DFT results

compound; symmetry; case; theory; remark; result
Lu2ScS4; Cm; -; SevenNet-l3i5 (machine-learned potential); -; "shear modulus (Hill average) 32.16 GPa; Young's modulus (Hill average) 81.83 GPa; highest zone-centre vibration of the computed cell 332.1 cm⁻¹; energy of mixing from Sc3S4 and Lu3S4 in the C2/m structure -0.187 meV/atom; Poisson's ratio (Hill average) 0.272; longitudinal speed of sound in a polycrystal 4.280 km/s"
CuPdPtHf; I4̄m2; -; DFT (PBEsol); -; "lattice constant a 3.957 Å; lattice constant c 7.712 Å; density 14.95 g/cm³; mean distance to the nearest neighbour 2.763 Å"
Ga₄NAs₃; Cm; -; vdW-DF-C09; -; energy of formation -0.26 eV per atom
Zr₂N₂Te; P6₃/mmc; -; hybrid DFT (HSE06); -; calculated band gap 0.00 eV
Ba3WO6; C2/m; -; DFT (r2SCAN); -; "mean electronic relative permittivity 4.196; long-wavelength refractive index (mean over directions) 2.049"
HfNb4; R-3m; -; HSE12; -; calculated band gap 0.00 eV
WVHfSi₆; Fmm2; -; DFT (PBEsol); -; "density of states within about 0.2 eV of the Fermi level 0.254 states/eV per atom; shear modulus (Hill average) 136.7 GPa; Young's modulus (Hill average) 327.4 GPa; Poisson's ratio (Hill average) 0.197; longitudinal speed of sound in a polycrystal 6.851 km/s; transverse speed of sound in a polycrystal 4.208 km/s"
Mg3Nb2O8; C2/m; -3% uniaxial strain along [001]; DFT (PBEsol); without LO-TO splitting; top optical phonon 846 cm⁻¹